Calculated properties

Compound; Case; Functional; Remark; Result
GaN in the flat-layer P6_3/mmc-type hexagonal structure (planarity imposed), 16.7% of cation sites occupied by B; Ga₄₀B₈N₄₈ SQS supercell, one configuration, coherent with wurtzite (0001) at 0% biaxial strain; r²SCAN+rVV10; -; "effective coordination number of gallium 3.2; d_mean(Ga), bond length 1.867 Å; effective coordination number of boron 2.9; d_mean(B), bond length 1.486 Å; effective coordination number of nitrogen 2.5; d_mean(N), bond length 1.712 Å"
polar orthorhombic (Pca2_1) Hf₀.₅Zr₀.₅O₂, Al on 3.12% of cation sites, Ga on 3.12% of cation sites, compensating O vacancies on 1.56% of O sites; σ = 0, single SQS configuration, Hf₁₅Zr₁₅AlGaO₆₃; r²SCAN+rVV10; -; "effective coordination number of gallium 5.7; d_mean(Ga), bond length 2.005 Å; effective coordination number of oxygen 3.3; d_mean(O), bond length 2.117 Å"
indium-doped zinc blende GaN, 16.7 at.% on the cation sublattice; σ = 0, single SQS configuration, Ga₄₀In₈N₄₈; r²SCAN+rVV10; -; "effective coordination number of gallium 4.0; d_mean(Ga), bond length 1.953 Å; effective coordination number of indium 4.0; d_mean(In), bond length 2.122 Å; effective coordination number of nitrogen 3.9; d_mean(N), bond length 1.970 Å"
Ca-Ge co-doped wurtzite GaN with 25% Ca and 25% Ge on the cation sites; σ = 0, single SQS configuration, Ga₂₄Ca₁₂Ge₁₂N₄₈; r²SCAN+rVV10; -; "effective coordination number of gallium 3.8; d_mean(Ga), bond length 1.956 Å; effective coordination number of calcium 4.0; d_mean(Ca), bond length 2.283 Å; effective coordination number of germanium 3.7; d_mean(Ge), bond length 1.871 Å"
anatase TiO₂:Ga (2 Ga replacing Ti, 1 O vacancy, 12-formula-unit cell); stress-free C2/m cell, most stable atomic arrangement found; r²SCAN+rVV10; not checked against measurements; "Ga effective coordination number 4.8; largest gallium shift from the ideal position 0.26 Å; largest oxygen shift from the ideal position 1.21 Å"
wurtzite Ga0.75Sc0.25N with La on 4.17% of the cation sites; stress-free, one quasi-random Ga34Sc12La2N48 cell; r²SCAN+rVV10; -; "effective coordination number of gallium 4.0; d_mean(Ga), bond length 1.960 Å; effective coordination number of scandium 4.0; d_mean(Sc), bond length 2.084 Å; effective coordination number of lanthanum 4.0; d_mean(La), bond length 2.326 Å"
antipolar Pbca-Hf₀.₅Zr₀.₅O₂ with 12.5% of the host cations replaced by gallium and 12.5% by tantalum; σ = 0, single SQS configuration, Hf₁₂Zr₁₂Ga₄Ta₄O₆₄; r²SCAN+rVV10; -; "effective coordination number of gallium 5.7; d_mean(Ga), bond length 2.041 Å; effective coordination number of hafnium 6.8; d_mean(Hf), bond length 2.130 Å; effective coordination number of zirconium 6.8; d_mean(Zr), bond length 2.139 Å"
wurtzite Ga0.75Sc0.25N with In on 4.17% of the cation sites; stress-free, one quasi-random Ga34Sc12In2N48 cell; r²SCAN+rVV10; -; "effective coordination number of gallium 4.0; d_mean(Ga), bond length 1.956 Å; effective coordination number of scandium 4.0; d_mean(Sc), bond length 2.078 Å; effective coordination number of indium 4.0; d_mean(In), bond length 2.127 Å"
antipolar Pbca-Hf₀.₅Zr₀.₅O₂ with 6.25% of the host cations replaced by gallium and 1.56% of the oxygen sites left vacant to compensate; epitaxial constraint: polar phase (111), biaxial strain -2%, orientation of lowest energy for this phase, 1 SQS, Hf₁₅Zr₁₅Ga₂O₆₃; r²SCAN+rVV10; -; "effective coordination number of gallium 5.6; d_mean(Ga), bond length 2.012 Å; effective coordination number of hafnium 6.8; d_mean(Hf), bond length 2.119 Å; effective coordination number of zirconium 6.7; d_mean(Zr), bond length 2.128 Å"
layered hexagonal (held flat) GaN with B on 4.17% of the cation sites; clamped to the wurtzite phase's (0001) plane at -3% biaxial strain, one quasi-random Ga46B2N48 cell; r²SCAN+rVV10; -; "effective coordination number of gallium 3.2; d_mean(Ga), bond length 1.851 Å; effective coordination number of boron 3.0; d_mean(B), bond length 1.468 Å; effective coordination number of nitrogen 2.9; d_mean(N), bond length 1.804 Å"
Mg-Ta co-doped wurtzite GaN with 25% Mg and 12.5% Ta on the cation sites; σ = 0, single SQS configuration, Ga₃₀Mg₁₂Ta₆N₄₈; r²SCAN+rVV10; -; "effective coordination number of gallium 3.9; d_mean(Ga), bond length 1.951 Å; effective coordination number of tantalum 4.0; d_mean(Ta), bond length 1.948 Å; effective coordination number of magnesium 3.9; d_mean(Mg), bond length 2.048 Å"
rock-salt GaN doped with 4.17 at.% Y (cation basis); σ = 0, single SQS configuration, Ga₄₆Y₂N₄₈; r²SCAN+rVV10; -; "effective coordination number of gallium 5.9; d_mean(Ga), bond length 2.112 Å; effective coordination number of yttrium 6.0; d_mean(Y), bond length 2.272 Å; effective coordination number of nitrogen 5.9; d_mean(N), bond length 2.117 Å"
Ca+Si co-substituted rocksalt GaN (cation-site fractions: 8.33% Ca, 8.33% Si); σ = 0, single SQS configuration, Ga₄₀Ca₄Si₄N₄₈; r²SCAN+rVV10; -; "effective coordination number of gallium 5.5; d_mean(Ga), bond length 2.096 Å; effective coordination number of silicon 5.4; d_mean(Si), bond length 1.919 Å; effective coordination number of calcium 6.0; d_mean(Ca), bond length 2.316 Å"
Sc-doped wurtzite GaN with Sc on 16.7% of cation sites; (0001) film, in-plane biaxial strain -2%, a single quasi-random Ga₄₀Sc₈N₄₈ configuration; r²SCAN+rVV10; -; "effective coordination number of gallium 4.0; d_mean(Ga), bond length 1.935 Å; effective coordination number of scandium 4.0; d_mean(Sc), bond length 2.051 Å; effective coordination number of nitrogen 3.9; d_mean(N), bond length 1.949 Å"
Zn-Mo co-doped wurtzite GaN with 6.25% Zn and 2.08% Mo on the cation sites; σ = 0, single SQS configuration, Ga₄₄Zn₃MoN₄₈; r²SCAN+rVV10; -; "effective coordination number of gallium 4.0; d_mean(Ga), bond length 1.943 Å; effective coordination number of zinc 3.9; d_mean(Zn), bond length 2.013 Å; effective coordination number of molybdenum 4.0; d_mean(Mo), bond length 1.872 Å"
Y-doped wurtzite GaN with Y on 33.3% of cation sites; (0001) film, in-plane biaxial strain -2%, a single quasi-random Ga₃₂Y₁₆N₄₈ configuration; r²SCAN+rVV10; -; "effective coordination number of gallium 4.0; d_mean(Ga), bond length 1.960 Å; effective coordination number of yttrium 4.0; d_mean(Y), bond length 2.218 Å; effective coordination number of nitrogen 3.6; d_mean(N), bond length 2.007 Å"
antipolar Pbca-HfO₂ with 18.8% of the host cations replaced by gallium and 4.69% of the oxygen sites left vacant to compensate; σ = 0, single SQS configuration, Hf₂₆Ga₆O₆₁; r²SCAN+rVV10; -; "effective coordination number of gallium 5.0; d_mean(Ga), bond length 1.965 Å; effective coordination number of hafnium 6.6; d_mean(Hf), bond length 2.122 Å; effective coordination number of oxygen 3.3; d_mean(O), bond length 2.088 Å"
Mg-Ti co-doped wurtzite GaN with 4.17% Mg and 4.17% Ti on the cation sites; σ = 0, single SQS configuration, Ga₄₄Mg₂Ti₂N₄₈; r²SCAN+rVV10; -; "effective coordination number of gallium 4.0; d_mean(Ga), bond length 1.945 Å; effective coordination number of magnesium 4.0; d_mean(Mg), bond length 2.040 Å; effective coordination number of titanium 4.0; d_mean(Ti), bond length 1.925 Å"
t-phase ZrO₂ (P42/nmc) with 12.5% Ga (cation-site basis) and 3.12% compensating O vacancies (O-site basis); epitaxial constraint: polar phase (001), biaxial strain -2%, orientation of lowest energy for this phase, 1 SQS, Zr₂₈Ga₄O₆₂; r²SCAN+rVV10; the tetragonal cell is distorted, and is tetragonal only on average; "effective coordination number of gallium 4.5; d_mean(Ga), bond length 1.921 Å; effective coordination number of zirconium 6.6; d_mean(Zr), bond length 2.139 Å; effective coordination number of oxygen 3.2; d_mean(O), bond length 2.110 Å"
zinc-blende GaN doped with 6.25% Zn on the cation sublattice and compensated by 2.08% vacancies on the N sublattice; σ = 0, single SQS configuration, Ga₄₅Zn₃N₄₇; r²SCAN+rVV10; -; "effective coordination number of gallium 3.9; d_mean(Ga), bond length 1.942 Å; effective coordination number of zinc 3.3; d_mean(Zn), bond length 1.964 Å; effective coordination number of nitrogen 4.0; d_mean(N), bond length 1.943 Å"
yttrium-doped zinc blende Ga₀.₇₅Sc₀.₂₅N, 4.17 at.% on the cation sublattice; σ = 0, single SQS configuration, Ga₃₄Sc₁₂Y₂N₄₈; r²SCAN+rVV10; -; "effective coordination number of gallium 4.0; d_mean(Ga), bond length 1.963 Å; effective coordination number of scandium 4.0; d_mean(Sc), bond length 2.072 Å; effective coordination number of yttrium 4.0; d_mean(Y), bond length 2.200 Å"
beryllium-doped cubic rocksalt GaN (6.25% of cation sites) with a compensating nitrogen deficiency of 2.08% of the N sites; σ = 0, single SQS configuration, Ga₄₅Be₃N₄₇; r²SCAN+rVV10; -; "effective coordination number of gallium 5.7; d_mean(Ga), bond length 2.091 Å; effective coordination number of beryllium 3.3; d_mean(Be), bond length 1.738 Å; effective coordination number of nitrogen 5.4; d_mean(N), bond length 2.062 Å"
w-GaN with 6.25% O on the anion sublattice and 2.08% compensating vacancies on the cation sublattice; Ga₄₇N₄₅O₃ cell at its equilibrium lattice parameters; r²SCAN+rVV10; -; "effective coordination number of gallium 4.0; d_mean(Ga), bond length 1.939 Å; effective coordination number of nitrogen 4.0; d_mean(N), bond length 1.941 Å; effective coordination number of oxygen 3.0; d_mean(O), bond length 1.897 Å"
rock-salt GaN doped with 33.3 at.% Dy (cation basis); σ = 0, single SQS configuration, Ga₃₂Dy₁₆N₄₈; r²SCAN+rVV10; -; "effective coordination number of gallium 4.1; d_mean(Ga), bond length 2.035 Å; effective coordination number of dysprosium 5.5; d_mean(Dy), bond length 2.361 Å; effective coordination number of nitrogen 4.0; d_mean(N), bond length 2.105 Å"
wurtzite GaN with Li on 4.17% of the cation sites and Si on 8.33% of the cation sites; stress-free, one quasi-random Ga42Si4Li2N48 cell; r²SCAN+rVV10; -; "effective coordination number of gallium 3.9; d_mean(Ga), bond length 1.939 Å; effective coordination number of silicon 4.0; d_mean(Si), bond length 1.773 Å; effective coordination number of lithium 3.8; d_mean(Li), bond length 1.996 Å"
Ca-Nb co-doped wurtzite GaN with 16.7% Ca and 8.33% Nb on the cation sites; σ = 0, single SQS configuration, Ga₃₆Ca₈Nb₄N₄₈; r²SCAN+rVV10; -; "effective coordination number of gallium 3.9; d_mean(Ga), bond length 1.956 Å; effective coordination number of calcium 4.0; d_mean(Ca), bond length 2.264 Å; effective coordination number of niobium 3.8; d_mean(Nb), bond length 1.951 Å"
layered hexagonal (held flat) GaN with Sc on 8.33% of the cation sites; clamped to the wurtzite phase's (0001) plane at -3% biaxial strain, one quasi-random Ga44Sc4N48 cell; r²SCAN+rVV10; -; "effective coordination number of gallium 3.2; d_mean(Ga), bond length 1.849 Å; effective coordination number of scandium 4.2; d_mean(Sc), bond length 2.058 Å; effective coordination number of nitrogen 3.2; d_mean(N), bond length 1.857 Å"
Mg-Ti co-doped wurtzite GaN with 8.33% Mg and 8.33% Ti on the cation sites; (0001) film, in-plane biaxial strain -2%, a single quasi-random Ga₄₀Mg₄Ti₄N₄₈ configuration; r²SCAN+rVV10; -; "effective coordination number of gallium 4.0; d_mean(Ga), bond length 1.927 Å; effective coordination number of magnesium 4.0; d_mean(Mg), bond length 2.020 Å; effective coordination number of titanium 4.0; d_mean(Ti), bond length 1.913 Å"
B-doped wurtzite GaN with B on 8.33% of cation sites; (0001) film, in-plane biaxial strain +3%, a single quasi-random Ga₄₄B₄N₄₈ configuration; r²SCAN+rVV10; -; "effective coordination number of gallium 4.0; d_mean(Ga), bond length 1.968 Å; effective coordination number of boron 3.9; d_mean(B), bond length 1.674 Å; effective coordination number of nitrogen 3.7; d_mean(N), bond length 1.917 Å"
wurtzite GaN with Mg on 8.33% of the cation sites and Si on 8.33% of the cation sites; stress-free, one quasi-random Ga40Mg4Si4N48 cell; r²SCAN+rVV10; -; "effective coordination number of gallium 3.9; d_mean(Ga), bond length 1.940 Å; effective coordination number of magnesium 4.0; d_mean(Mg), bond length 2.028 Å; effective coordination number of silicon 3.9; d_mean(Si), bond length 1.784 Å"
gallium- and tantalum-codoped HfO₂, space group Pbcn (No. 60), cation-site fractions 12.5% Ga and 12.5% Ta; σ = 0, single SQS configuration, Hf₂₄Ga₄Ta₄O₆₄; r²SCAN+rVV10; -; "effective coordination number of gallium 5.6; d_mean(Ga), bond length 2.003 Å; effective coordination number of hafnium 5.8; d_mean(Hf), bond length 2.074 Å; effective coordination number of tantalum 5.7; d_mean(Ta), bond length 1.982 Å"
monoclinic (P21/c) Hf₀.₅Zr₀.₅O₂ with La on 6.25% and Ga on 6.25% of cation sites and compensating vacancies on 3.12% of O sites; σ = 0, single SQS configuration, Hf₁₄Zr₁₄La₂Ga₂O₆₂; r²SCAN+rVV10; -; "effective coordination number of gallium 4.6; d_mean(Ga), bond length 1.960 Å; effective coordination number of oxygen 3.3; d_mean(O), bond length 2.126 Å"